Simulation summary

## amorphous SiO2 surface bearing 4.1 OH groups per nm², reaction Ru(PhEt)(Et-chd) → Ru(PhEt)* + Et-chd (Ru(PhEt)(Et-chd) = (1-ethyl-1,4-cyclohexadiene)(ethylbenzene)ruthenium) at a full inhibitor layer of acetic acid (bound by AcOH + OH* → C2H3O2* + H2O; 3.4 per nm²), less one molecule per cell,, 1.45 nm² surface unit cell, gas-phase pressure of 10 Pa
transition-state theory on HSE06-D3(BJ)//r2SCAN+rVV10 results
remark: not checked against measurements; crowded by its periodic images; from a constrained structure, not a true saddle; one patch of a glass that a learned potential made; the constraint may raise the top; the separated products may be too high; the slab has a lower form; the true top may be higher; with estimated vibrations
base-10 logarithm of the per-site net rate in s⁻¹ at 150 °C, assuming no competing reactions: -24.1
base-10 logarithm of the per-site net rate in s⁻¹ at 250 °C, assuming no competing reactions: -19.9
base-10 logarithm of the per-site net rate in s⁻¹ at 350 °C, assuming no competing reactions: -17.0

## clean molybdenum (110) surface, reaction [C6H17N2Si]* + Ru(EtCp)2 → EtCp* + [C6H17N2Si]Ru(EtCp)* (Ru(EtCp)2 = bis(ethylcyclopentadienyl)ruthenium) at a full inhibitor layer of bis(dimethylamino)dimethylsilane (bound by SiMe2(NMe2)2 → SiC6H17N2* + ½ H2; 2.0 per nm²), 1.54 nm² surface unit cell, gas-phase pressure of 10 Pa
transition-state theory on rev-vdW-DF2//r2SCAN+rVV10 results
remark: not checked against measurements; from a constrained structure, not a true saddle; the final products' energy is unknown; with estimated vibrations
base-10 logarithm of the per-site net rate in s⁻¹ at 150 °C, assuming no competing reactions: -54.9
base-10 logarithm of the per-site net rate in s⁻¹ at 250 °C, assuming no competing reactions: -44.7
base-10 logarithm of the per-site net rate in s⁻¹ at 350 °C, assuming no competing reactions: -37.7

## clean ruthenium (0001) surface, reaction HfCl4 → HfCl3* + Cl* at a full inhibitor layer of 2,2,6,6-tetramethyl-3,5-heptanedione (enol) (bound by Hthd → C11H19O2* + ½ H2; 1.9 per nm²), 1.57 nm² surface unit cell, gas-phase pressure of 10 Pa
transition-state theory on rev-vdW-DF2//r2SCAN+rVV10 results
remark: not checked against measurements; a higher saddle may lie on the way; other bonds change too; the inhibitors move aside, over an unknown barrier; with estimated vibrations
base-10 logarithm of the per-site net rate in s⁻¹ at 150 °C, assuming no competing reactions: 4.2
base-10 logarithm of the per-site net rate in s⁻¹ at 250 °C, assuming no competing reactions: 4.1
base-10 logarithm of the per-site net rate in s⁻¹ at 350 °C, assuming no competing reactions: 4.1

## amorphous Si3N4 film surface with NH2 and NH site densities of 4.3 and 4.3 nm⁻², respectively, reaction N-H* + WF6 → N-WF5* + HF at a full inhibitor layer of acetic acid (bound by AcOH + NH2* → C2H3O2* + NH3; 4.3 per nm²), less one molecule per cell,, 1.16 nm² surface unit cell, gas-phase pressure of 10 Pa
transition-state theory on HSE06-D3(BJ)//r2SCAN+rVV10 results
remark: not checked against measurements; its edge-sharing tetrahedra may be unusually reactive; one patch of a glass that a learned potential made; the slab has a lower form; with estimated vibrations
base-10 logarithm of the per-site net rate in s⁻¹ at 250 °C, assuming no competing reactions: -5.2
base-10 logarithm of the per-site net rate in s⁻¹ at 400 °C, assuming no competing reactions: -4.1
base-10 logarithm of the per-site net rate in s⁻¹ at 550 °C, assuming no competing reactions: -3.4

## clean copper (111) surface, reaction MoO2Cl2 → MoO2Cl* + Cl* at a full inhibitor layer of 3-hexyne (bound by hexyne → C6H9* + ½ H2; 2.7 per nm²), less one molecule per cell,, 1.48 nm² surface unit cell, gas-phase pressure of 10 Pa
transition-state theory on r2SCAN+rVV10 results
remark: not checked against measurements; from a constrained structure, not a true saddle; the inhibitors move aside, over an unknown barrier; the product can fall back, so it assumes a further step that takes 1 s; with estimated vibrations
base-10 logarithm of the per-site net rate in s⁻¹ at 250 °C, assuming no competing reactions: 4.1
base-10 logarithm of the per-site net rate in s⁻¹ at 400 °C, assuming no competing reactions: 2.7
base-10 logarithm of the per-site net rate in s⁻¹ at 550 °C, assuming no competing reactions: 0.0

## amorphous Al2O3 with 7.2 OH per nm², reaction C5H15N2Si* + H* → CH4 + C4H12N2Si* at a full inhibitor layer of tris(dimethylamino)(methyl)silane (bound by SiMe(NMe2)3 + H* → SiC5H15N2* + C2H7N; 1.8 per nm²), 1.11 nm² cell
transition-state theory on optB88-vdW//r2SCAN+rVV10 results
remark: r2SCAN+rVV10 missed its lab check on layers' densities and losses; one patch of a glass that a learned potential made; the slab has a lower form; with estimated vibrations
base-10 logarithm of the per-site net rate in s⁻¹ at 150 °C, assuming no competing reactions: -4.2
base-10 logarithm of the per-site net rate in s⁻¹ at 250 °C, assuming no competing reactions: -0.7
base-10 logarithm of the per-site net rate in s⁻¹ at 350 °C, assuming no competing reactions: 1.6
base-10 logarithm of the per-site net rate in s⁻¹ at 450 °C, assuming no competing reactions: 3.4

## amorphous HfO2 with 6.7 OH per nm², reaction [C11H19O2]* + HfCp(NMe2)3 → NMe2* + [C11H19O2]Hf(C5H5)(NMe2)2* (HfCp(NMe2)3 = (cyclopentadienyl)tris(dimethylamido)hafnium) at a full inhibitor layer of 2,2,6,6-tetramethyl-3,5-heptanedione (enol) (bound by Hthd + OH* → C11H19O2* + H2O; 1.7 per nm²), less one molecule per cell,, 1.19 nm² cell, gas at 10 Pa
transition-state theory on optB88-vdW//r2SCAN+rVV10 results
remark: not checked against measurements; a product has no bond to the surface, and might desorb; from a constrained structure, not a true saddle; one patch of a glass that a learned potential made; with estimated vibrations
base-10 logarithm of the per-site net rate in s⁻¹ at 150 °C, assuming no competing reactions: -21.0
base-10 logarithm of the per-site net rate in s⁻¹ at 250 °C, assuming no competing reactions: -17.1
base-10 logarithm of the per-site net rate in s⁻¹ at 350 °C, assuming no competing reactions: -15.0

## bare W(110), reaction HfCp(NMe2)3 → Hf(C5H5)(NMe2)2* + NMe2* (HfCp(NMe2)3 = (cyclopentadienyl)tris(dimethylamido)hafnium) at a full inhibitor layer of butanethiol (bound by BuSH → C4H9* + S* + ½ H2; 2.7 per nm²), 1.48 nm² cell, gas at 10 Pa
transition-state theory on rev-vdW-DF2//r2SCAN+rVV10 results
remark: not checked against measurements; an unconfirmed saddle; the inhibitors move aside, over an unknown barrier; the product can fall back, so it assumes a further step that takes 1 s; with estimated vibrations
base-10 logarithm of the per-site net rate in s⁻¹ at 150 °C, assuming no competing reactions: -26.3
base-10 logarithm of the per-site net rate in s⁻¹ at 250 °C, assuming no competing reactions: -25.1
base-10 logarithm of the per-site net rate in s⁻¹ at 350 °C, assuming no competing reactions: -24.3

## clean (100)-oriented TiN surface, reaction MoOCl4 → MoOCl3* + Cl* at a full inhibitor layer of butylphosphonic acid (bound by BuPO3H2 → PC4H10O3* + ½ H2; 5.6 per nm²), less one molecule per cell,, 1.78 nm² surface unit cell, gas-phase pressure of 10 Pa
transition-state theory on rev-vdW-DF2//r2SCAN+rVV10 results
remark: not checked against measurements; a product has no bond to the surface, and might desorb; each molecule is taken to wait as the bound ion; from a constrained structure, not a true saddle; its electronic state is in doubt; the adsorbed precursor is ionized, so this holds only at about one per cell; the product can fall back, so it assumes a further step that takes 1 s; with estimated vibrations
base-10 logarithm of the per-site net rate in s⁻¹ at 250 °C, assuming no competing reactions: -0.9
base-10 logarithm of the per-site net rate in s⁻¹ at 400 °C, assuming no competing reactions: -3.6
base-10 logarithm of the per-site net rate in s⁻¹ at 550 °C, assuming no competing reactions: -5.6

## hydroxylated monoclinic ZrO2(-111), with 4.5 bridging OH per nm², reaction C4H9S* + H2 → BuSH + H* at a full inhibitor layer of butanethiol (bound by BuSH + OH* → C4H9S* + H2O; 3.0 per nm²), 1.33 nm² cell, gas at 10 Pa
transition-state theory on optB88-vdW//r2SCAN+rVV10 results
remark: r2SCAN+rVV10 missed its lab check on layers' densities and losses; a higher saddle may lie on the way; the loss may only thin the layer; the reference surface relaxed to a lower form; the surface rearranged as it relaxed
base-10 logarithm of the per-site net rate in s⁻¹ at 150 °C, assuming no competing reactions: -15.8
base-10 logarithm of the per-site net rate in s⁻¹ at 250 °C, assuming no competing reactions: -11.2
base-10 logarithm of the per-site net rate in s⁻¹ at 350 °C, assuming no competing reactions: -8.2
base-10 logarithm of the per-site net rate in s⁻¹ at 450 °C, assuming no competing reactions: -6.0